With r2SCAN meta-GGA, we obtain for SmPdSi (Pnma) an interband ε2 (0.5 eV) of 37, an interband ε2 (0.75 eV) of 21, an interband ε2 (1 eV) of 16, an interband ε2 (1.25 eV) of 20, an interband ε2 (1.5 eV) of 20 and an interband ε2 (2 eV) of 13.
Calculations on tetragonal PtPd2CaB (P4mm) with r2SCAN meta-GGA yield an interband ε2 (3 eV) of 12 and an interband ε2 (5 eV) of 4.8.
With r2SCAN meta-GGA, we obtain for tetragonal ZrScGe (I4/mmm) an interband ε2 (0.5 eV) of 39, an interband ε2 (0.75 eV) of 27, an interband ε2 (1 eV) of 20, an interband ε2 (1.25 eV) of 21, an interband ε2 (1.5 eV) of 17 and an interband ε2 (2 eV) of 21.
With r2SCAN meta-GGA, we obtain for orthorhombic ZrGe3 (Cmcm) an interband ε2 (3 eV) of 21 and an interband ε2 (5 eV) of 13.
With r2SCAN meta-GGA, we obtain for hexagonal ordered ZrSb0.5As0.5 (P63/mmc) an interband ε2 (0.5 eV) of 51, an interband ε2 (0.75 eV) of 39, an interband ε2 (1 eV) of 33, an interband ε2 (1.25 eV) of 28, an interband ε2 (1.5 eV) of 21 and an interband ε2 (2 eV) of 17.
With r2SCAN meta-GGA, we obtain for Zr3RuCu2 (P4/mmm) an interband ε2 (3 eV) of 11 and an interband ε2 (5 eV) of 12.
Calculations on orthorhombic Zn2Ni4Y3 (Amm2) with r2SCAN meta-GGA yield an interband ε2 (0.5 eV) of 73, an interband ε2 (0.75 eV) of 48, an interband ε2 (1 eV) of 38, an interband ε2 (1.25 eV) of 33, an interband ε2 (1.5 eV) of 24 and an interband ε2 (2 eV) of 19.
With r2SCAN meta-GGA, we obtain for monoclinic Zr6C5O (C2/m) an interband ε2 (0.5 eV) of 22, an interband ε2 (0.75 eV) of 11, an interband ε2 (1 eV) of 7.2, an interband ε2 (1.25 eV) of 6.9, an interband ε2 (1.5 eV) of 7.8 and an interband ε2 (2 eV) of 6.8.
With r2SCAN meta-GGA, we obtain for Ti2Ag3 (P4/nmm) an interband ε2 (3 eV) of 12 and an interband ε2 (5 eV) of 9.6.
With r2SCAN meta-GGA, we obtain for Mo5NiIr4 (P4/mmm) an interband ε2 (3 eV) of 27 and an interband ε2 (5 eV) of 13.
Calculations on tetragonal PdLi2H2 (I4/mmm) with r2SCAN meta-GGA yield an interband ε2 (0.5 eV) of 5.6, an interband ε2 (0.75 eV) of 23, an interband ε2 (1 eV) of 26, an interband ε2 (1.25 eV) of 32, an interband ε2 (1.5 eV) of 12 and an interband ε2 (2 eV) of 2.8.
With r2SCAN meta-GGA, we obtain for tetragonal GaIr2CaP (P4/nmm) an interband ε2 (0.5 eV) of 60, an interband ε2 (0.75 eV) of 36, an interband ε2 (1 eV) of 28, an interband ε2 (1.25 eV) of 20, an interband ε2 (1.5 eV) of 17 and an interband ε2 (2 eV) of 14.